Simulation summary

We ran RPBE//r²SCAN+rVV10 on the reaction HBr(g) → HBr(surface, split or whole) on initially bare rutile TiO2(110), after adsorbing 5.2 HBr per nm² (1.15 nm² cell) (remark: not checked against measurements; sensitive to the slab's thickness) and found that its mean reaction energy (from zero up to this coverage) is -0.09 eV and its mean reaction energy (from 3.5 per nm² up to this coverage) is 0.62 eV.